First-principles data

an independent-particle absorption spectrum (r2SCAN+rVV10, shifted to HSE06's gap) run on KSbBr4 (space group P2/c, No. 13) finished: 589 nm birefringence = 0.136, optical constant n at 589 nm = 2.22, calculated absorption onset relative to the band gap = 0.17 eV
an independent-particle absorption spectrum (r2SCAN+rVV10, shifted to HSE06's gap) run on I3Cl (space group Pmmn, No. 59) finished: 589 nm birefringence = 1.903, optical constant n at 589 nm = 3.04, calculated absorption onset relative to the band gap = 0.38 eV
an independent-particle absorption spectrum (r2SCAN+rVV10, shifted to HSE06's gap) run on CsCdSb (space group P6_3/mmc, No. 194) finished: 589 nm birefringence = 0.938, optical constant n at 589 nm = 3.18, calculated absorption onset relative to the band gap = 0.01 eV
an independent-particle absorption spectrum (r2SCAN+rVV10, shifted to HSE06's gap) run on KCuZnS2 (space group I-4m2, No. 119) finished: 589 nm birefringence = 0.065, optical constant n at 589 nm = 2.36, calculated absorption onset relative to the band gap = 0.09 eV
an independent-particle absorption spectrum (r2SCAN+rVV10, shifted to HSE06's gap) run on Mg2WTe2Cl4 (space group P3m1, No. 156) finished: 589 nm birefringence = 0.708, optical constant n at 589 nm = 2.86, calculated absorption onset relative to the band gap = 0.00 eV
an independent-particle absorption spectrum (r2SCAN, shifted to HSE06's gap) run on Sn2SbSF5 (space group Pm, No. 6) finished: 589 nm birefringence = 0.337, optical constant n at 589 nm = 2.10, calculated absorption onset relative to the band gap = 0.02 eV
an independent-particle absorption spectrum (r2SCAN, shifted to HSE06's gap) run on AgMoO2(AsO4) (space group P212121) finished: 589 nm birefringence = 0.226, optical constant n at 589 nm = 2.16, calculated absorption onset relative to the band gap = 0.09 eV
an independent-particle absorption spectrum (r2SCAN, shifted to HSE06's gap) run on ScTa2O2N3 (space group Cmcm, No. 63) finished: 589 nm birefringence = 0.581, optical constant n at 589 nm = 2.72, calculated absorption onset relative to the band gap = 0.08 eV
an independent-particle absorption spectrum (r2SCAN+rVV10, shifted to HSE06's gap) run on CaInBr3 (space group Cmcm) finished: 589 nm birefringence = 0.018, optical constant n at 589 nm = 2.11, calculated absorption onset relative to the band gap = 0.31 eV
an independent-particle absorption spectrum (r2SCAN+rVV10, shifted to HSE06's gap) run on wurtzite-derived β-copper(I) gallium oxide finished: 589 nm birefringence = 0.713, optical constant n at 589 nm = 2.63, calculated absorption onset relative to the band gap = 0.20 eV
an independent-particle absorption spectrum (r2SCAN+rVV10, shifted to HSE06's gap) run on SiCN (space group Pbcn, No. 60) finished: 589 nm birefringence = 3.041, optical constant n at 589 nm = 3.24, calculated absorption onset relative to the band gap = 0.02 eV
an independent-particle absorption spectrum (r2SCAN+rVV10, shifted to HSE06's gap) run on gallium antimonate (GaSbO4) (space group I4_1md, No. 109) finished: 589 nm birefringence = 0.084, optical constant n at 589 nm = 1.97, calculated absorption onset relative to the band gap = 0.67 eV